| compound | space group | method | remark | heat of formation [eV/atom] | lab value |
|---|---|---|---|---|---|
| Ti2Ni2InSb | I-42d | WC | - | -0.45 | - |
| TiRhZn | P-3m1 | PBEsol+SOC | doubtful: it includes the strain energy of another functional's geometry | -0.58 | - |
| CrMn2Ni | Fm-3m | r2SCAN | doubtful | 0.22 | - |
| HNaSe | R-3m, #166 | LDA | - | -0.62 | HNaSe (phase not stated): formation enthalpy = -27.8 kcal/mol (298 K) |
| GaPtV$_{2}$ | P4/mmm, #123 | r2SCAN | - | -0.47 | - |
| P$_{2}$Pt$_{3}$ | P-4m2, #115 | r2SCAN+SOC | - | -0.25 | - |
| Cl$_{5}$IRb$_{6}$ | P-62m, #189 | HSE06 | - | -1.97 | - |
| Hf4CN2 | I-4m2 | r2SCAN+D3(BJ)-ATM+SOC | - | -1.44 | - |
| GdOSn | P4/nmm, #129 | MACE-MPA-0 (machine-learned potential) | - | -2.27 | - |
| Ti3AlC | Pm-3m | LAK | - | -0.65 | - |
| LiS$_{2}$Sc | I4$_{1}$/amd, #141 | r2SCAN | - | -2.02 | - |
| AsAu$_{2}$Ca$_{4}$P | P2/m, #10 | r2SCAN+D3(BJ)-ATM | - | -1.05 | - |
| La$_{6}$O$_{2}$Pb$_{3}$ | I4/mmm, #139 | r2SCAN+rVV10 | - | -1.66 | - |
| IrMgTlZr | F-43m, #216 | PBEsol | - | -0.28 | - |
| Bi$_{2}$ScV$_{2}$Zr | I4mm, #107 | PBEsol | - | -0.19 | - |
| AlAs$_{3}$Ga$_{3}$N | Amm2, #38 | r2SCAN | - | -0.29 | - |